Simulation summary

1. EuNi12B6 [R-3m]: r²SCAN interband part of Im ε(ω) at a photon energy of 3 eV 9.7, interband part of Im ε(ω) at a photon energy of 5 eV 7.4
2. Ga4Mg7La3 [#12]: r²SCAN CIE 1976 lightness 80, CIELAB a* 1, b* coordinate in CIELAB colour space -1, colour coordinate C* (CIELAB) 1
3. Fr2CuAsCl6 [Fm-3m]: r²SCAN+rVV10 shifted to the HSE06 gap refractive index in the long-wavelength limit 2.36, optical permittivity ε_opt 5.59, RI at 589 nm 2.68, lowest photon energy with direct absorption coefficient α_dir ≥ 1 μm⁻¹ 2.77 eV, calculated absorption onset energy minus bandgap 1.23 eV, lowest photon energy with direct absorption coefficient α_dir ≥ 10 μm⁻¹ 2.79 eV
4. SrPdAuGa2 [P4/nmm]: r²SCAN density of states at the Fermi level 0.39 per eV per atom